First-principles data

Crystal & Space group & Functional & Formation energy per atom [eV per atom] \\
\hline
Bi2CuO6 & P21/c & DFT (r2SCAN) & -0.83 \\